r²SCAN run on Ti2NbN3(001) surface (space group No. 139), 19.2 Å thick layer finished: density of states within about 0.2 eV of the Fermi level = 0.418 states/eV per atom
optB86b-vdW run on ZrN (space group P63/mmc), (10-10) surface, 5.5 Å film finished: density of states within about 0.2 eV of the Fermi level = 0.455 states/eV per atom